delafossite AgRhO2 (R-3m), Ag vacancy, in the growth that favours it most / r²SCAN with HSE06 band edges (remark: further charges may be stable) / formation energy with Fermi level at valence band top (charge -1) 1.86 eV
calcium hafnium titanium oxide (CaHfTi2O7) (P-1), vacancy on the calcium sublattice, most favourable growth environment for this defect, position 2i, (x, y, z) = (0.0, 0.25, 0.01) / r²SCAN with HSE06 band edges / formation energy with Fermi level at valence band top (charge +4) 0.62 eV / formation energy with Fermi level at valence band top (charge +3) 1.26 eV / formation energy with Fermi level at valence band top (charge +2) 1.19 eV / formation energy with Fermi level at valence band top (charge +1) 2.24 eV / formation energy with Fermi level at valence band top (charge -1) 5.01 eV / formation energy with Fermi level at valence band top (charge -2) 6.06 eV
BaPdS2 (Cmcm), Ba vacancy, in the growth that favours it most / r²SCAN+rVV10 with HSE06 band edges / formation energy with Fermi level at valence band top (charge 0) 2.10 eV / formation energy with Fermi level at valence band top (charge -2) 3.18 eV
ordered MgSn0.5Ge0.5P2 (I-4), lithium substituting for magnesium, Wyckoff 2c, x = 0, y = 0.5, z = 0.25, in the chemical potential limit that most favors the defect / r²SCAN with HSE06 band edges / formation energy with Fermi level at valence band top (charge +1) 2.09 eV / formation energy with Fermi level at valence band top (charge 0) 1.75 eV / formation energy with Fermi level at valence band top (charge -1) 1.86 eV